| Compound | Space group | Functional | Result |
|---|---|---|---|
| AgNiSe2 | R-3m | r²SCAN | C11 130 GPa; C12 50.5 GPa; C13 64.8 GPa; C33 114 GPa; C44 19.1 GPa; C14 6.6 GPa |
| Ba2YGeS5 | Cmc2_1 | r²SCAN+rVV10 | C44 18.8 GPa; C55 33.5 GPa; C66 30.6 GPa |
| Ba8In2P | C2/m | r²SCAN | C46 1.0 GPa |
| ordered TiRhSb0.5As0.5 | Pm | r²SCAN | C11 255 GPa; C12 114 GPa; C13 114 GPa; C22 248 GPa; C23 122 GPa; C33 247 GPa |
| ordered In2Se2.5S0.5 | C2/m | r²SCAN+rVV10 | C11 102 GPa; C12 33.5 GPa; C13 32.3 GPa; C22 115 GPa; C23 23.8 GPa; C33 62.4 GPa |
| Mo2Co3Rh3 | Pm | r²SCAN | C11 460 GPa; C12 126 GPa; C13 159 GPa; C22 452 GPa; C23 169 GPa; C33 422 GPa |
| Hf2CoNi | Amm2 | r²SCAN | C44 11.4 GPa; C55 68.7 GPa; C66 84.1 GPa |
| ullmannite-type IrSbSe | - | r²SCAN | C11 292 GPa; C12 67.4 GPa; C44 77.7 GPa |